Computed values

We ran HISS on the neutral P_Hf defect in cubic ordered Hf0.25Zr0.75P (Pm-3m) (32-atom supercell) and found that its DOS near E_F (about ±0.4 eV) is 0.350 states/eV per atom.

We ran rMGGAC on trigonal Y3ZnAl2 (P-3m1) and found that its DOS near E_F (about ±0.4 eV) is 0.414 states/eV per atom.

When Na substituting for Hf in 1T-HfTe2 (P-3m1) (1 in 9) is calculated with rVV10, the DOS near E_F (about ±0.4 eV) is 0.357 states/eV per atom.

We ran HSE06 hybrid DFT on Zn substituting for Co (site 3 of 4) in Rh3Co7 (P-6m2) (14.3% Zn) (remark: doubtful: the run may have ended in a false, metastable or unconverged electronic or spin state) and found that its DOS near E_F (about ±0.4 eV) is 0.400 states/eV per atom, its spin polarization P close to the Fermi level is -30.26 %, its total spin moment per cell is 13.58 μB and its maximum atom-resolved spin moment is 2.208 μB.